{"formula": "isolated neutral Li–Sc atom pair", "case": "lowest electronic state found, positive when Sc carries the partial positive charge", "xc": "scalar-relativistic r2SCAN", "electric dipole moment at an internuclear distance of 1.3 Å [D]": 1.41, "electric dipole moment at an internuclear distance of 1.4 Å [D]": 0.83, "electric dipole moment at an internuclear distance of 1.5 Å [D]": 0.27, "electric dipole moment at an internuclear distance of 1.6 Å [D]": -0.23, "electric dipole moment at an internuclear distance of 1.8 Å [D]": -0.95, "electric dipole moment at an internuclear distance of 2 Å [D]": -1.31}
{"formula": "amorphous InGaZnO4 with 6.9 OH per nm²", "case": "reaction O-H* + O-AlCl2* → (O)2AlCl* + HCl (later ligand exchange; following O-H* + AlCl3 → O-AlCl2* + HCl; the grafted Al is bonded to one O and one OH of the surface), 1.16 nm² cell", "xc": "HSE06-D3(BJ)//r2SCAN+rVV10", "remark": "r2SCAN+rVV10 missed its lab check on barriers; may be largely strain; one patch of a glass that a learned potential made; other bonds change too; the products lie above the transition state; the saddle covers only part of the step", "energetic span of the reaction path, desorption included (largest rise from any state to a later one) [eV]": 1.81}
{"formula": "gallium arsenide", "sg": "F-43m", "case": "interstitial zinc at the 30° Shockley partial with an arsenic core, Burgers vector 1/6⟨112⟩, line along ⟨110⟩, glide plane (111), core structure: glide set, with its core atoms paired along the line, one defect per 16.0 Å of line", "xc": "r2SCAN", "distance between Zn and its closest neighboring atom at the core, charge 0 [Å]": 2.32, "Löwdin charge on Zn at the dislocation core in charge state 0 [e]": 1.20, "separation between the most favourable binding site and the centre of the dislocation core in charge state 0 [Å]": 1.0, "percentage excess in Voronoi volume, in the pristine core, at its preferred site in charge state 0 [%]": 3.0}
{"formula": "decomposition of adsorbed Ta(NH2)Br3 to adsorbed Ta(NH2)Br2 and adsorbed Br on the nitrogen-terminated (10-11) face of ε-TaN", "xc": "r2SCAN+rVV10//rev-vdW-DF2", "remark": "the same calculation in rev-vdW-DF2 missed its lab check; no saddle, as the path falls straight to the products; the top lies below the separated reactants or products", "ΔE_max of the proposed path vs. adsorbed reactant [eV]": -0.03}
{"formula": "Ge", "sg": "Fd-3m", "case": "N on Ge's site at the intrinsic stacking fault on (111), charge 0, with its carrier, as in a heavily doped crystal", "xc": "r2SCAN (VASP)", "Bader charge of N at the site nearest the fault plane [e]": -1.2, "distance from N on the site closest to the fault plane to its nearest Ge neighbor [Å]": 2.131, "N off-site displacement (site nearest the fault plane) [Å]": 0.02, "QTAIM charge of N at a site remote from the fault [e]": -1.2, "distance from N to its nearest Ge neighbor in the bulk-like region far from the fault [Å]": 2.132, "N off-site displacement (far from the fault plane) [Å]": 0.01}
{"formula": "the reaction Ir(CH2CHCHCH2)(Cp)* → Ir(cyclo[CCHCHCHCH])(CH2CHCHCH2)* + H* on Ir(211)", "xc": "harmonic transition-state theory on optB88-vdW//rev-vdW-DF2", "remark": "the same calculation in rev-vdW-DF2 missed its lab check on barriers; the barrier may be far too high, as the path may not begin at the reactant's lowest pose; DFT didn't follow the whole path", "decadic logarithm of the forward rate coefficient in s⁻¹ at 200 °C": 5.5, "decadic logarithm of the forward rate coefficient in s⁻¹ at 300 °C": 6.9, "decadic logarithm of the forward rate coefficient in s⁻¹ at 400 °C": 7.8, "log10 of the backward rate constant in site⁻¹ s⁻¹ at 300 °C and unit coverages": -10.1, "common logarithm of the reaction probability per molecule striking the surface from the gas at 300 °C": 0.0}
{"formula": "gaseous TaCl(OMe)", "case": "name: chloro(methoxo)tantalum", "xc": "B2GP-PLYP-D3(BJ)//ωB97X-D3(BJ)", "remark": "not checked against measurements; a ground state's spin is unsure", "vertical ionization potential [eV]": 7.31, "adiabatic IP [eV]": 7.12, "EA_v [eV]": 0.78, "adiabatic EA [eV]": 0.85, "anion vertical detachment energy [eV]": 1.13}
{"formula": "fragmentation of a C6 chain adsorbed on Al/Ni-terminated NiAl(110) into surface-bound CCCC and C2", "case": "chain-C6: a chain of bare carbon atoms", "xc": "r2SCAN+rVV10//rev-vdW-DF2", "remark": "the same calculation in rev-vdW-DF2 missed its lab check", "activation barrier relative to the adsorbed reactant [eV]": 1.05}
{"formula": "bare Ru(0001) slab", "case": "reaction Ru(tmm)(CO)3 → Ru(tmm)(CO)2* + CO* (Ru(tmm)(CO)3 = tricarbonyl(trimethylenemethane)ruthenium) at a full inhibitor layer of butanal (bound by butanal → C4H7O* + ½ H2; 3.8 per nm²), less one molecule per cell,, 1.57 nm² periodic slab, gas held at 10 Pa", "xc": "transition-state theory on optB88-vdW//r2SCAN+rVV10", "remark": "not checked against measurements; from a constrained structure, not a true saddle; the inhibitors move aside, over an unknown barrier; the top may be a constrained point on the way into the layer; with estimated vibrations", "base-10 logarithm of the unimolecular rate constant from the adsorbed state in s⁻¹ at 250 °C": 8.0}
{"formula": "silicon", "case": "complex formed by a B substitutional and the H interstitial, charge 0, C3v symmetry, local vibrational mode: the highest of 3, an asymmetric B-H-Si stretch", "xc": "HSE06 at r2SCAN's lattice", "remark": "rough, as the stretch pulls hard on its neighbours", "harmonic wavenumber for a supercell of 64 lattice sites with single-k-point sampling [cm-1]": 2029}
{"formula": "SiH3OC(CF3)(CHC(CF3)(O))* → hfac* + SiH3* on Rh(211)", "case": "hfac: hexafluoroacetylacetonate", "xc": "r2SCAN+rVV10//rev-vdW-DF2", "remark": "not checked against measurements; a bond is so stretched that an adsorbate may be little more than its pieces; the slab's lower magnetic state isn't used", "reaction energy with each species adsorbed separately [eV]": -1.95}
{"formula": "aqueous reaction CH3COOH + Zn(OH)(OZn(OH)(H2O)2)(H2O)2 → Zn(OH)(OC(O)(CH3))(H2O)2 + Zn(OH)2(H2O)2", "case": "1 M undissociated species in pure water, implicit solvent only", "xc": "ωB97M-V/SMD//B3LYP-D4", "remark": "checked against only a few measurements", "change in Gibbs energy on reaction at 25 °C [kJ mol⁻¹]": 11.5, "electronic reaction energy [kJ mol⁻¹]": 31.4}
{"formula": "OSG (SiCOH) with one methyl group per three Si atoms (modeled as Si30C10O55H30)", "case": "reaction Si-O + HCl → Si-Cl + H-O of one molecule with one Si-O bond, representative scissile bond of 1.63 Å, attacked Si center bearing 3 O and 1 C, departing O 2-fold coordinated by Si with a bond angle of 144°", "xc": "transition-state theory on r2SCAN+rVV10", "remark": "not checked against measurements; the glass is a bond-switching model; the highest of 2 saddles; no tunnelling or back reaction", "log₁₀(k_0/s⁻¹) at 25 °C, with the zero-point term absorbed into the prefactor k_0": 11.6, "log10 of the first-order rate constant in s⁻¹ at 400 °C for a molecule adjacent to the bond": 2.0, "log10 of the number of reactions per bond per second at 400 °C when equilibrated with the gas at 1 bar": -7.9, "log₁₀(k_0/s⁻¹) at 400 °C, with the zero-point term absorbed into the prefactor k_0": 12.2, "log10 of the first-order rate constant in s⁻¹ at 900 °C for a molecule adjacent to the bond": 6.6, "log10 of the number of reactions per bond per second at 900 °C when equilibrated with the gas at 1 bar": -2.1}
{"formula": "the gas-phase protolysis MoCl4 + HCOOH → Mo(HCOO)Cl3 + HCl", "xc": "r2SCAN-D4//ωB97X-D3(BJ)", "remark": "the same calculation in ωB97M-V missed its lab check on transition metals' reaction enthalpies", "enthalpy change of the reaction at 298 K [kJ mol⁻¹]": 12.1}
{"formula": "the gas-phase dissociative ionization e⁻ + dmp → CH2NMe2⁺ + C2H4 + 2 e⁻", "case": "parent molecule: 3-dimethylaminopropyl radical", "xc": "ωB97M-V//ωB97X-D3(BJ)", "remark": "not checked against measurements", "thermochemical reaction threshold ΔE(0 K) [eV]": 6.11}
{"formula": "isolated neutral He–W atom pair", "case": "spin-polarized (unrestricted), lowest state found", "xc": "scalar-relativistic r2SCAN", "number of unpaired electrons (n_α − n_β) at r = 1.8 Å": 6, "number of unpaired electrons (n_α − n_β) at r = 2 Å": 6, "number of unpaired electrons (n_α − n_β) at r = 2.2 Å": 6, "number of unpaired electrons (n_α − n_β) at r = 2.4 Å": 6, "number of unpaired electrons (n_α − n_β) at r = 2.6 Å": 6, "number of unpaired electrons (n_α − n_β) at r = 2.8 Å": 6}
{"formula": "a-InGaZnO (In:Ga:Zn = 5:1:3)", "case": "nearest metal to an H on metal at an O vacancy holding two H (charge 0)", "xc": "LAK ΔSCF on r2SCAN geometries", "remark": "not checked against measurements; a learned potential made the glass; some sites include a lasting rearrangement of the glass", "average In 3d binding energy shift for 6 sites occupied by In, with respect to the In average in the defect-free film [eV]": 0.12, "ΔE_B(In 3d) relative to the In average in the defect-free film (minimum of 6 In sites) [eV]": -0.61, "In 3d BE shift vs. the defect-free film's In mean (highest of 6 sites occupied by In) [eV]": 0.62, "1σ of the In 3d CLS (N = 6 sites with In as that atom) [eV]": 0.41}
{"formula": "amorphous BN (sp²-bonded) containing one interstitial Cu atom", "case": "average of the lowest-energy sites of the cells", "xc": "DD-PBE0 on r2SCAN geometries", "remark": "not checked against measurements; the glass is a bond-switching model; the guest binds to a flaw of the glass in some cells; a charge between them is left out, as it didn't stay on the guest", "(+/-) defect level above the top of the valence band [eV]": 2.80}
{"formula": "the reaction Ti(N(CH3)2)2* → Ti(N(CH3)2)* + N(CH3)2* on Si/Ti-terminated Ti5Si3(0001)", "xc": "harmonic transition-state theory on RPBE//rev-vdW-DF2", "remark": "the program warned about an electronic state; its magnetic state may differ from rev-vdW-DF2's", "log10 of the backward rate constant in site⁻¹ s⁻¹ at 300 °C and unit coverages": 10.1}
{"formula": "Si2H6 adsorbed on bare Cu(111)", "case": "coverage 1.14 per nm², intact", "xc": "r2SCAN+rVV10", "remark": "partly dissociated, with a bond stretched by over 18%; at best metastable, as a reacted form is lower in r2SCAN+rVV10; some Bader basins are ill defined", "net Bader charge of the adsorbate [e]": -0.04}
{"formula": "zinc-blende GaP", "sg": "F-43m", "case": "O on P's site, charge +1", "xc": "PBEsol", "nearest-neighbor O–Ga distance (3 Ga atoms) [Å]": 2.04, "distance between O and its 4th closest Ga neighbour [Å]": 3.07}
{"formula": "interstitial H in amorphous Ga-Zn oxide (Ga:Zn = 1:1)", "case": "162-atom sample no. 3, Fermi level at the conduction band minimum, against ½H2", "xc": "HSE06", "remark": "a learned potential made the glass; the activation energy is too high, to judge by measurements; the highest saddle's energy is only estimated", "ΔE_f(min) + ΔE_m(long-range) for charge state +1 [eV]": 0.89}
{"formula": "the gas-phase ion-pair formation e⁻ + Mo(C4H6)(CO)2 → Mo(C4H6)(CO)⁻ + CO⁺ + e⁻", "case": "ligand: butadiene", "xc": "PBE0-D3(BJ)//ωB97X-D3(BJ)", "remark": "not checked against measurements; a ground state's spin is unsure", "thermochemical reaction threshold ΔE(0 K) [eV]": 15.21}
{"formula": "one N atom replacing one O atom in amorphous Ga-Zn oxide (Ga:Zn atomic ratio 5:1)", "case": "charge +1, as N bonded to an O, with O bonded to Ga at 2.04 Å, Zn at 2.27 Å, and N bonded to Ga at 1.89 Å, Ga at 1.94 Å, Ga at 2.04 Å", "xc": "r2SCAN", "remark": "a learned potential made the glass", "d_O-N [Å]": 1.484, "highest defect-mode frequency in the harmonic, fixed-host approximation [cm-1]": 834, "Bader partial charge on that oxygen [e]": -0.83, "Bader partial charge on that nitrogen [e]": -0.95}